Calculated properties

## pristine W(110), reaction [C3H2N2]H* + MoCl5 → [C3H2N2]MoCl4* + HCl at a full inhibitor layer of imidazole (bound by imidazole → C3H3N2* + ½ H2; 6.1 per nm²), A = 1.48 nm², P = 10 Pa
transition-state theory on r²SCAN+rVV10 results
remark: not checked against measurements; each molecule is taken to wait as the bound ion; from a constrained structure, not a true saddle; with estimated vibrations
log10 of the backward rate constant (s⁻¹) at 400 °C: 7.0
log10 of the reactive sticking probability at 400 °C: 0.0

## pristine Co(0001), reaction CoCp2 → C10H9Co* + H* (by C-H scission; CoCp2 = bis(cyclopentadienyl)cobalt) at a full inhibitor layer of aniline (bound by aniline → C6H6N* + ½ H2; 2.0 per nm²), less one molecule per cell,, A = 1.47 nm², P = 10 Pa
transition-state theory on rev-vdW-DF2//r²SCAN+rVV10 results
remark: not checked against measurements; an unconfirmed saddle; its electronic state is in doubt; with estimated vibrations
log10 of the backward rate constant (s⁻¹) at 250 °C: 4.5

## TiN(100) (clean surface), reaction [CH2O3S]H* + RuO4 → [CH2O3S]ORuO2(OH)* at a full inhibitor layer of methanesulfonic acid (bound by MeSO3H → CH3SO3* + ½ H2; 5.6 per nm²), A = 1.78 nm², P = 10 Pa
transition-state theory on r²SCAN+rVV10 results
remark: not checked against measurements; an unconfirmed saddle; its electronic state is in doubt; with estimated vibrations
log10 of the backward rate constant (s⁻¹) at 250 °C: -5.1
log10 of the reactive sticking probability at 250 °C: -14.0

## Cu2O(100) with 5.6 bridging OH per nm² (a model of copper's native oxide), carrying the product of O-H* + CoCp2 → O-Co(C5H5)* + CpH, reaction Co(C5H5)* + H2 → CoH(C5H5)* + H* (with that H on an atom that held the fragment), A = 1.43 nm², P = 10 Pa
transition-state theory on optB88-vdW//r²SCAN+rVV10 results
remark: not checked against measurements; a spin crossing wasn't calculated; the precursor's own reaction is doubtful
log10 of the backward rate constant (s⁻¹) at 250 °C: 1.8